DFT results

Task: estimate the r2SCAN + spin-orbit coupling result for Bi4GeTe7 (P-3m1) (remark: The undoped crystal's own electrons and holes change the coefficient by 10 μV/K or more up to 10¹⁹ per cm³ at 300 K, up to 10²⁰ at 600 K and up to 10²⁰ at 900 K, and the second set's often at heavier doping and lower temperature too. Those values hang on the gap, and on giving electrons and holes the same relaxation time. r2SCAN can close a real gap. HSE06 gives these bands a gap of 0.01 eV).
Answer: intrinsic S at T = 300 K (DOS scattering model) -15 uV/K

Task: estimate the r2SCAN meta-GGA result for Ba2Pd2In (C2/c).
Answer: hyperbolic spectral bandwidth Δ(ħω) 0.00 eV

Q: What does r2SCAN+rVV10 with HSE06 band edges give for the Fm-3m PbS(111)/Pmn21 Cu3AsS4(010) interface (remark: this method missed its lab check)?
A: The CBO (PbS − Cu3AsS4) is 0.25 eV.

Q: What does HSE06 hybrid DFT give for Rh_{Hf} in a-O-Hf (33.3 at.% Hf, balance O) (site-averaged) (remark: this method failed its lab check; a learned potential made the glass)?
A: The effective on-site correlation energy U at charge -1 is 1.36 eV and the effective on-site correlation energy U at charge -2 is 0.74 eV.

Task: estimate the r2SCAN meta-GGA result for Au-197 Moessbauer spectrometry of Zr3PdAu2Al3 (P-62m).
Answer: ΔEQ(Au) -1.76 mm/s, Vzz(Au) -16.6 ×10²¹ V/m² and (Vxx − Vyy)/Vzz at the Au site 0.00

Task: estimate the r2SCAN meta-GGA result for amorphous As16In8Te76.
Answer: static dielectric constant 30.675

Q: What does HSE06 + spin-orbit coupling give for electrons in CuGaTe2 (P3m1)?
A: The maximum PF/τ at 300 K is 14 ×10¹⁰ W/(m K² s), the maximum PF/τ at 600 K is 47 ×10¹⁰ W/(m K² s) and the maximum PF/τ at 900 K is 84 ×10¹⁰ W/(m K² s).

Q: What does r2SCAN meta-GGA give for CaCuPtO4 (C2/c)?
A: The theoretical Eg is 1.02 eV.

Task: estimate the r2SCAN meta-GGA result for LaO(O2) (Cmcm).
Answer: vibrational entropy at 50 K 7.2 J/(mol K)

Task: estimate the r2SCAN+rVV10 result for the Fm-3m YSb(100)/I-42d SiO2(001) interface (remark: this method failed a lab check: work of separation).
Answer: work of separation 0.41 J/m^2

Q: What does HSE06 + spin-orbit coupling give for hole-type charge carriers in rocksalt LuN?
A: The maximum PF/τ at 300 K with a Seebeck coefficient of at least 100 μV/K in magnitude is 6.1 ×10¹⁰ W/(m K² s) and the maximum PF/τ at 600 K with a Seebeck coefficient of at least 100 μV/K in magnitude is 26 ×10¹⁰ W/(m K² s).

Task: estimate the HSE06 hybrid DFT result for Mn on Sn's site in Cu2HgSnS4 (I-42m).
Answer: trap level Et − Ev (−/2−) 0.50 eV and trap depth Ec − Et (−/2−) 0.19 eV

Task: estimate the r2SCAN + spin-orbit coupling result for CoIr5 (P-62m).
Answer: Co orbital magnetic moment (spin quantization axis along [120]) 0.031 μ_B and orbital moment of Co for a-axis magnetisation 0.028 μ_B

Task: estimate the r2SCAN+rVV10 result for a Bi(0001)/ThO2(110) (fluorite structure) stack.
Answer: equilibrium interfacial distance d0 2.61 Å

Task: estimate the r2SCAN meta-GGA result for BaAuGa2Sn (Imm2).
Answer: Vzz(Au) 7.41 ×10²¹ V/m² and (Vxx − Vyy)/Vzz at the Au site 0.89

Task: estimate the r2SCAN+rVV10 result for RbUS2 (R-3m).
Answer: number of electrons in occupied 4p states per Rb atom 6.0, centre of gravity of the occupied Rb 4p states with respect to the Fermi energy -12.52 eV, number of electrons in occupied 6d states per U atom 2.1, number of electrons in occupied 5f states per U atom 3.1, centre of gravity of the occupied U 5f states with respect to the Fermi energy -0.66 eV and number of electrons in occupied 3p states per S atom 4.7

Q: What does r2SCAN meta-GGA give for the 193Ir Mössbauer spectrum of BaIr4In6 (I-42m)?
A: The ΔEQ(Ir) is 3.06 mm/s, the Vzz(Ir) is 19.4 ×10²¹ V/m² and the (Vxx − Vyy)/Vzz at the Ir site is 0.38.

Q: What does r2SCAN meta-GGA give for Y3MnAlS7 (P63)?
A: The magnetic transition temperature (MFA) is 353 K, the bandwidth of the spin-wave dispersion is 37 meV and the max. magnon speed is 17 km/s.

Q: What does r2SCAN meta-GGA give for Na2Mg(SeO4)2·2H2O (P-1) (at 300 K)?
A: The median MFP of heat-carrying phonons is 8.8 nm.

Q: What does r2SCAN meta-GGA give for Sr2PdAuP2 (P-6m2)?
A: The Vzz(Au) is 48.3 ×10²¹ V/m² and the (Vxx − Vyy)/Vzz at the Au site is 0.00.

Task: estimate the r2SCAN+rVV10 result for Ca5BiP2 (I4/mcm).
Answer: electron band mass 0.52 m_e

Task: estimate the r2SCAN meta-GGA result for BaSn5 (P6/mmm).
Answer: visible light transmission (VLT) through a 10 nm film 16 %

Task: estimate the r2SCAN+rVV10 result for monolayer MoSSe (Se side down) in contact with Ag(100).
Answer: vacuum level with the sheet relative to that without it 0.778 eV

Task: estimate the r2SCAN+rVV10 with HSE06 band edges result for the Fm-3m PbSe(100)/Fm-3m NaH(100) interface (remark: this method missed its lab check).
Answer: CBO (PbSe − NaH) -3.58 eV

Task: estimate the r2SCAN+rVV10 with HSE06 band edges result for V_{Cl} in Cd2AsCl2 (P21/c) (at (0.42, 0.2, 0.92), Wyckoff 4e, for the growth condition that minimizes the defect's E_f).
Answer: formation energy E_f of the defect with charge -2 for a Fermi level at the top of the valence band 3.91 eV and formation energy E_f of the defect with charge -3 for a Fermi level at the top of the valence band 5.40 eV

Q: What does r2SCAN meta-GGA give for the 197Au Mössbauer spectrum of SrMgAu2Al2 (P-3m1)?
A: The ΔEQ(Au) is 1.42 mm/s, the Vzz(Au) is 13.4 ×10²¹ V/m² and the (Vxx − Vyy)/Vzz at the Au site is 0.00.

Q: What does DD-RSH-CAM give for Mg_{In} in In3PO4 (P63)?
A: The trap level Et − Ev (+/0) is 0.76 eV, the trap depth Ec − Et (+/0) is 0.54 eV, the trap level Et − Ev (0/−) is 0.85 eV and the trap depth Ec − Et (0/−) is 0.45 eV.

Q: What does r2SCAN meta-GGA give for Sc2Pt2Zn3 (C2/m)?
A: The Vzz(Pt) is 16.3 ×10²¹ V/m² and the (Vxx − Vyy)/Vzz at the Pt site is 0.05.

Q: What does r2SCAN meta-GGA give for Sr3AuIn (C2/m)?
A: The N(EF) is 0.54 per eV per atom and the bare Sommerfeld coefficient is 6.40 mJ/(mol K²).

Task: estimate the r2SCAN meta-GGA result for Hf2ZrNi2Pt2As4 (Pm).
Answer: elastic stiffness constant C15 -5.0 GPa and elastic stiffness constant C25 -8.5 GPa

Task: estimate the r2SCAN+rVV10 result for the SiH/Bi2Se3 vdW heterojunction (remark: unreliable, as it has next to no gap).
Answer: interface dipole (ID) -0.044 eV

Q: What does r2SCAN+rVV10 with HSE06 band edges give for R-3m Al4C3(0001) covered by I41md NbAs(001) (remark: this method failed a lab check: a barrier's change between two metals on one substrate)?
A: The n-SBH is 1.59 eV and the p-SBH is 0.55 eV.